Compound & Space group & Functional & Remark & Mixing energy relative to RbHgBiBr6 and RbHgBiCl6 in the P312 structure [meV per atom] \\
\hline
RbHgBiBr5Cl & P1 & HSE & doubtful: it includes the strain energy of another functional's geometry & -0.819 \\